Calculated properties

Crystal, System, Theory, Remark, Result
first transition state in the aqueous cleavage of the Si-O bond of Si(OH)3-OH by water, "4 further explicit waters, in pure water, associative path; at this point: Si-O forms and H transfer", B3LYP-D4/C-PCM, -, r(Si–O_leaving) 1.693 Å; magnitude of the imaginary vibrational frequency 326 cm-1; bond-forming Si–O distance 1.865 Å; attack angle relative to the bond to the leaving group 87 deg
the third transition state in the aqueous cleavage of the Si-O bond of Si(NH2)2(OH)-OSiH3 (a cluster model of silicon oxynitride) by HF with H3PO4, "3 further explicit waters, etchant at 1 mol/L, its parts already together, associative path; at this point: Si-O forms", B3LYP-D4/C-PCM, -, r(Si–O_leaving) 1.653 Å; magnitude of the imaginary vibrational frequency 51 cm-1; bond-forming Si–O distance 2.733 Å; attack angle relative to the bond to the leaving group 173 deg
third transition state in the aqueous cleavage of the Si-O bond of Si(OH)2-O in the ring Si(OH)2O(SiH2O)4 (a cluster model of SiO2) by H3PO4 with H3O⁺, "3 further explicit waters, etchant at 1 mol/L, its parts already together, associative path; at this point: Si-O breaks", B3LYP-D4/C-PCM, the vibrations don't confirm a saddle, r(Si–O_leaving) 2.536 Å; magnitude of the imaginary vibrational frequency 24 cm-1
the first transition state in the aqueous cleavage of the Si-O bond of Si(OSiH3)(OH)2-OSiH3 (a cluster model of SiO2) by acid hydrolysis with H3O⁺, "6 further explicit waters, etchant at 1 mol/L, associative path; at this point: Si-O forms", B3LYP-D4/C-PCM, -, r(Si–O_leaving) 1.676 Å; magnitude of the imaginary vibrational frequency 125 cm-1; bond-forming Si–O distance 2.310 Å; attack angle relative to the bond to the leaving group 179 deg
transition state in the aqueous cleavage of the Si-O bond of Si(CH2Cl)(CH3)2-OSiH3 (a cluster model of a silylated oxide or low-k film) by H3PO4, "3 further explicit waters, etchant at 1 mol/L, direct path with no adduct; at this point: Si-O forms, Si-O breaks and 3 H transfers", B3LYP-D4/C-PCM, -, r(Si–O_leaving) 1.871 Å; magnitude of the imaginary vibrational frequency 593 cm-1; bond-forming Si–O distance 2.058 Å; attack angle relative to the bond to the leaving group 176 deg